Calculated properties

At the DFT-r2SCAN level, cubic PdRh3 in Pm-3m, No. 221 shows a DOS near EF (about ±0.4 eV) of 1.604 states/eV per atom.